HSE06 ΔSCF on r²SCAN+rVV10 geometries gives a Cl atom (bonded to Ta; Cl-Ta 2.35 Å; one of 4 alike) of intact adsorbed TaCl5 on (101) surface of α-cristobalite SiO2 with a single-silanol density of 4.9 nm⁻² (coverage = 0.61/nm2) (remark: not checked against measurements) a Cl 2p3/2 CLS relative to gas-phase TaCl5 (Cl bonded to Ta, averaged over 5 atoms) of -1.23 eV.
RPBE ΔSCF on r²SCAN+rVV10 geometries predicts that a Cl atom (bonded to Mo, and to Rh of the surface; one of 2 alike) of intact adsorbed MoCl5 on bare Rh(111) (coverage 1.01 per nm²) (remark: not checked against measurements; includes a rearrangement of the slab) has a Cl 2p3/2 binding energy shift relative to Cl bonded to H in gas-phase HCl (work function of the adsorbate-free surface added) of -3.96 eV.